Calculations on Ba<sub>2</sub>Zn<sub>3</sub>Al<sub>4</sub>Ge (P-4m2) with DFT (r2SCAN) yield a germanium 4s occupation number per atom of 1.4, a centroid of the occupied Ge 4s PDOS (E<sub>F</sub> = 0) of -8.59 eV, a germanium 4p occupation number per atom of 3.2 and a centroid of the occupied Ge 4p PDOS (E<sub>F</sub> = 0) of -3.18 eV. With DFT (r2SCAN), we obtain for Ta<sub>3</sub>W (Cmmm) a tantalum 5d occupation number per atom of 4.0, a centroid of the occupied Ta 5d PDOS (E<sub>F</sub> = 0) of -1.82 eV, a tungsten 5d occupation number per atom of 5.0 and a centroid of the occupied W 5d PDOS (E<sub>F</sub> = 0) of -2.25 eV.